First-principles data

With HISS, we obtain for an O vacancy with added H and Cl near the interface of SiO2 on Si0.75Ge0.25(001) strained to Si (at a depth of 0.3 Å in the Si₀.₇₅Ge₀.₂₅ from interface 1) (remark: one site in one model; not checked against measurements) a binding energy (positive if bound) w.r.t. free H and Cl atoms, total charge 0 before and after of 5.54 eV, a binding energy (positive if bound) relative to a free H atom and a free Cl atom (Fermi level at the VBM of Si0.75Ge0.25) of 5.54 eV, a binding energy (positive if bound) relative to a free H atom and a free Cl atom (Fermi level at mid-gap of Si0.75Ge0.25) of 5.54 eV and a binding energy (positive if bound) relative to a free H atom and a free Cl atom (Fermi level at the CBM of Si0.75Ge0.25) of 5.54 eV.